DFT results

| formula | symmetry | case | theory | workfunction [eV] |
|---|---|---|---|---|
| monoclinic Pd2Co(001) slab | C2/m | 5.9 Å thick | HSE03 | 4.48 |